First-principles data

We ran HISS on an O vacancy with 2 N in place of 2 O beside it near the interface of amorphous SiO2 on amorphous InGaZnO4 (1.6 Å into the amorphous SiO2 from interface 1) (remark: one site in one model; a metastable level in HSE06; includes a wider rearrangement of the stack; an unsure charge correction; the same calculation in HSE06 missed its lab check) and found that its ε(+6/+5) − E_VBM, a-InGaZnO4 is 1.29 eV and its ε(+5/+4) − E_VBM, a-InGaZnO4 is 0.63 eV.